Calculations on P at the (11-23)[1-100] symmetric tilt grain boundary of hcp Ru (areal solute density 1/0.83 nm⁻²) with r²SCAN (remark: not checked against measurements; the host has moments that may be an artifact) yield a free surface segregation energy E_seg (bulk Ru substitutional reference, as-cleaved solute site, exothermic negative) of -3.32 eV.